rev-vdW-DF2 gives atomic H adsorbed on Ru(10-15) precovered with 1.8 dmbd per nm² (1.69 nm² cell, dmbd: 2,3-dimethylbutadiene) a shortest bond from adsorbate H to surface Ru of 1.87 Å.